Simulation summary

Within r2SCAN+rVV10, TiC (001) (rock salt type) covered by Bi (0001) is found to have an ideal work of separation of 0.630 J/m2, an interfacial work of adhesion (bounded above by 2γ of the metal) of 0.622 J/m2 and an interlayer distance at the interface of 2.70 Å. Within r2SCAN+rVV10, Cu (100) with a ZrW<sub>2</sub> (100) overlayer is found to have an ideal work of separation of 4.02 J/m2, a shortest interatomic distance across the interface of 2.45 Å and a ΔΦ (ZrW<sub>2</sub> relative to Cu) of -0.400 eV.